Simulation summary

Crystal; Space group; Method; Remark; Result
ordered In0.375Ga0.625N; P3m1; DFT-r2SCAN; -; hole effective mass (harmonic mean over directions) 0.442 m_e
AlInN6Sc4; C2/m; DFT-PBEsol; -; "hole effective mass (harmonic mean over directions) 0.493 m_e; G_VRH 142.4 GPa; Young's modulus (Voigt–Reuss–Hill average) 348.7 GPa; ν (Hill average) 0.224; longitudinal wave velocity of the polycrystalline aggregate 8.834 km s⁻¹"
BaISe; Immm; DFT-r2SCAN; doubtful; hole effective mass (harmonic mean over directions) 2.487 m_e
PNSe; P32; TM; -; hole effective mass (harmonic mean over directions) 0.842 m_e
Cs2PdH6; Fm-3m; DFT (LDA); doubtful; hole effective mass (harmonic mean over directions) 1.505 m_e
In2LaO6Sc; R-3; DFT-HSE06; doubtful; hole effective mass (harmonic mean over directions) 2.213 m_e
AcAs4Cs2LaLi4; C2/m; DFT-PBEsol; -; "hole effective mass (harmonic mean over directions) 0.355 m_e; G_VRH 21.29 GPa; Young's modulus (Voigt–Reuss–Hill average) 51.86 GPa; max. Γ phonon freq. (computed cell) 382.2 cm^-1; ν (Hill average) 0.218; longitudinal wave velocity of the polycrystalline aggregate 3.475 km s⁻¹"
Bi4S3Sb2; P-3m1; TM; -; hole effective mass (harmonic mean over directions) 0.222 m_e